1. H7SrTa (P2_1/m): HSEsol theoretical band gap 2.42 eV